Within Meep, on r²SCAN, Pb3Sn (P-4m2) is found to have an image contrast of the mask's dense lines of 94.1 % and a two-pitch best-focus delta of the mask of 18.0 nm.
Within r²SCAN+rVV10, the (11-26) surface of AsTe3 (R-3m) is found to have an E_vac − E_F of 4.92 eV.
Within r²SCAN, with HSE06's ε∞, Ca3FeRhO6 (R-3c) is found to have a static relative permittivity of 16.9.
CuSiON (Cmce) was studied in HSE06, where its atomic volume equals 12.1 Å^3/atom.
Within r²SCAN+rVV10, BaLa3Te4 (Cmmm) is found to have a modulus of elasticity in shear of 26 GPa and an elastic modulus of 67 GPa.
Within Boltzmann equation in r²SCAN+U, with Bi's mass set to 138.9, Bi2MgMnO6 (R3) (temperature: 300, grain: 50, mass of: Bi, mass: 138.9) (remark: without scattering by spins) is found to have a r2SCAN+U Boltzmann-transport lattice thermal conductivity κ_lat at 300 K, averaged over x, y and z, with the mass of one element artificially changed of 3.97 W m⁻¹ K⁻¹, a κ_L along the highest-κ_L direction with one element's mass modified (BTE, r²SCAN+U, 300 K) of 4.06 W m⁻¹ K⁻¹, a r2SCAN+U BTE phonon thermal conductivity κ_ph in the direction of poorest heat conduction at 300 K, with one element's atomic mass changed of 3.93 W m⁻¹ K⁻¹, a max/min anisotropy of κ_lat at 300 K from the r2SCAN+U phonon BTE with mass substitution on one element of 1.03, an isotopically pure κ_lat at 300 K (orientational average, phonon BTE, r²SCAN+U, mass substitution on one element) of 3.97 W m⁻¹ K⁻¹ and a r²SCAN+U phonon BTE thermal conductivity in the a direction at 300 K with a modified mass for one atomic species of 3.93 W m⁻¹ K⁻¹.
Ho3Pt4 (R-3) was studied in r²SCAN, where its modulus of elasticity in shear equals 34 GPa and its elastic modulus equals 93 GPa.
The (01-3) surface of Hg4In3 (P-1) was studied in r²SCAN, where its surface energy equals 0.29 J m-2.